DFT results

| formula | space group | system | method | result |
|---|---|---|---|---|
| Sr5V3O12F | P63/m | - | r2SCAN | heat of formation -3.23 eV per atom |
| AgSbTeO6 | P-31c | - | r²SCAN's bands fitted to HSE06's (with spin-orbit coupling) | E_g of the adopted band structure in HSE06 with spin-orbit interaction 1.88 eV |
| ε-Ti2N | P42/mnm | - | r²SCAN+rVV10 | net magnetization 0.00 μ_B/atom |
| Ca2VO3 | C2/m | temperature: 300 | r²SCAN+U | 4-phonon to total scattering rate ratio τ_4ph⁻¹/τ_tot⁻¹ for heat-carrying modes (phonon BTE, r2SCAN+U, 300 K) 4.7 %; phonon mean free path at 50% cumulative lattice thermal conductivity at room temperature (BTE, r2SCAN+U) 87.1 nm |
| Cs2Se | Pnma | (100)-oriented surface | r²SCAN+rVV10 | surface energy γ 0.29 J/m^2 |
| Y3SiTe2 | Immm | - | Eliashberg theory (on r²SCAN's linear response, with PBEsol's spin-orbit correction) | Sommerfeld constant from r2SCAN with any spin-orbit coupling correction included 5.96 mJ/(mol K²); T_c (anisotropic Eliashberg, r2SCAN, any SOC correction included) 0.0 K; EPC constant λ (r2SCAN, SOC-corrected where applicable) 0.24; superconducting critical temperature T_c (isotropic Migdal–Eliashberg, r2SCAN, with any spin–orbit coupling correction) 0.0 K; twice the first moment of the Eliashberg function α²F(ω) 83 meV²; logarithmic average phonon frequency ω_log in r2SCAN, including any spin-orbit correction 15.0 meV |
| AgZnInTe3 | Cc | - | r²SCAN+rVV10 | B_0 47 GPa |
| HfB2O5 | P21/c | - | r²SCAN0 | heat of formation -3.12 eV per atom |
| Fe5CoGe6 | P2/m | - | r²SCAN+DMFT at 600 K with a fixed double counting | relative resistivity variation (assumed scattering rate 1/τ → 0.1/τ) 22 %; electronic thermal conductivity κ_e in the paramagnetic state at 600 K from DMFT 15.3 W m-1 K-1 |
| Sc2SiTe | R-3m | (10-14)-oriented surface | r2SCAN | surface energy γ 0.67 J/m^2 |
| TaNi3Pt4 | I4/mmm | - | r2SCAN | spin polarization of the current (negative for minority spin) 0.00 %; smallest unscreened plasma frequency for any polarisation direction 2.28 eV; ω_p (maximum over directions) 3.09 eV; resistivity scaling figure of merit ρ_0 × λ 17.9 10⁻¹⁶ Ω m²; best-axis ρλ product 15.5 10⁻¹⁶ Ω m²; ρ × λ (worst-case axis) 26.2 10⁻¹⁶ Ω m² |
| α-AlAsO4 | - | - | HSE06 | theoretical minimum vertical gap between the valence and conduction bands 6.34 eV |
| Nb2InB | P63/mmc | wavelength: 633, thickness: 10 | r²SCAN, from the optical spectrum | plasma frequency of the Drude term 2.99 eV |
| Ra3GaSbO7 | I4mm | - | HSE06 with spin-orbit coupling | HSE06 band gap including spin-orbit coupling 2.46 eV; HSE06 spin splitting at the valence band maximum 0.000 meV; Rashba spin-orbit coupling parameter at the top of the valence band in HSE06 0.00 eV Å; CBM spin splitting (HSE06) 0.000 meV; HSE06 conduction-band-edge Rashba constant 0.04 eV Å; valence-band-edge valley splitting calculated with HSE06 0.000 meV |
| Ti6TaRh5 | P4/mmm | (111) surface | r2SCAN | surface energy γ 2.01 J/m^2 |
| SrPd4Sb2 | P42/mnm | - | r2SCAN | cell volume per atom 20.2 Å^3/atom |